monoclinic Ca2HgSe3 (Cc) by r²SCAN+rVV10 → theoretical minimum direct band gap 2.09 eV
ZrVO4 (C2/c) by HSE06 → theoretical minimum direct band gap 2.72 eV, theoretical E_g^SOC 2.45 eV
tetragonal Ga2SnTe (I-42d) by HSE06 → theoretical minimum direct band gap 0.58 eV
rhombohedral Sc3IrO6 (R-3) by r2SCAN → theoretical minimum direct band gap 2.51 eV